DFT results

| Crystal | System | Method | Remark | ΔEB(Cu 2p3/2) relative to the substrate line [eV] |
|---|---|---|---|---|
| pristine Cu₂O(111) | surface Cu atom (bonded to O, and to C, O and Mo of the adsorbate; 0.7 Å below the adsorbate-free surface's top heavy atom) beside intact adsorbed Mo(CO)6, adsorbed at an areal density of 0.81/nm² | HSE06 ΔSCF on r2SCAN+rVV10 geometries | its lab check passed, but had no case like this; another termination may be more stable; the surface is metastable, as it has a lower form; partly dissociated, with a bond stretched by over 18%; includes a rearrangement of the slab; a bond of the surface opens; less sure for a transition metal in a compound | 0.75 |